Calculated properties

HSE predicts that NaLiCa2SbP (space group Pm) has a D_calc of 2.614 g/cm3, a ⟨d_NN⟩ of 2.887 Å, a lattice constant a of 6.970 Å, a b of 4.905 Å, a length of lattice vector c of 9.765 Å and a ∠(a, c) of the conventional cell of 90.23 deg.

r²SCAN predicts that MgZn4O5 (space group R-3m) has an electron effective mass of 0.25 m₀.

DFT-LDA gives BaAl2 (space group Fd-3m) a density of states within about 0.2 eV of the Fermi energy of 0.562 states/eV per atom.

HSE predicts that CsRhS2 (space group Immm) has a volume per atom of 30 A^3/atom.

r2SCAN+D3(BJ) gives ZrSe5 (space group Cmcm) (uniaxially strained by -1.6% along [001]) (remark: doubtful) a lowest zone-center optical phonon frequency (negative if imaginary) of -68.13 cm-1.

DFT-LDA predicts that W2Mo2Se7S (space group P1) (remark: doubtful: it includes the strain energy of another functional's geometry) has a ΔH_mix relative to WMoSe4 (Cm) and WMoS4 (Cm) of -0.301 meV atom⁻¹.

TPSS predicts that Sr3CaRh6Mg2 (space group R3m) (remark: doubtful: the average over energy may be far from the value at the Fermi level itself, and can even change the other way) has a density of states within about 0.4 eV of the Fermi energy of 0.918 states/eV per atom.

HSE predicts that Au2Ge2BiSb (space group Pm) (remark: doubtful: it relaxed to a cell whose proportions differ from the given one's by over 8%; without LO-TO splitting) has a highest-frequency Γ mode without LO–TO splitting of 155 cm-1.

GGA-PBEsol predicts that In2AlGaTeSe3 (space group Cm) has a volume per atom of 27 A^3/atom.

MS-B86bl predicts that YLuZrP3 (space group Cmcm) has a calculated band-gap energy of 0.0 eV.

GAM predicts that cesium nitrite (space group C2) has a volume per atom of 25 A^3/atom.

optPBE-vdW predicts that ZrMoTi2Si4 (space group Pm) has a density of states within about 0.2 eV of the Fermi energy of 0.633 states/eV per atom.